When tetragonal Cu₄Mg₈Al₃GeSe₁₆ (P4̄2m, no. 111) is calculated with r2SCANh, the energy of formation is -1.1 eV/atom.
When YAsS (Pnma) is calculated with r2SCAN, the shear modulus is 60 GPa and the Young's modulus is 146 GPa.